Simulation summary

A Nb_Ti center in orthorhombic O₅TiY₂ (Pnma, orthorhombic) was studied in DD-RSH-CAM, where its transition level above valence band (+1/0) equals 4.88 eV, its transition level below conduction band (+1/0) equals 2.03 eV, its transition level above valence band (0/-1) equals 6.24 eV and its transition level below conduction band (0/-1) equals 0.67 eV.
Within hybrid DFT (HSE06), a v_O center in C₁₈H₆F₆N₂O₄ (P2₁/c, monoclinic) (4e (0.18, 0.66, 0.31)) is found to have a transition level above valence band (0/-1) of 2.86 eV and a transition level below conduction band (0/-1) of 0.53 eV.
The Sr_Hf-Sc_Hf associate in ferroelectric orthorhombic HfO₂ was studied in DFT (r2SCAN), where its transition level above valence band (0/-1) equals 0.19 eV and its transition level above valence band (-1/-3) equals 0.78 eV.
Within hybrid DFT (HSE06), O on Sb's site in Al2SbAs (I-42d) (remark: further charges may be stable) is found to have a transition level above valence band (+1/-1) of 1.02 eV and a transition level below conduction band (+1/-1) of 0.81 eV.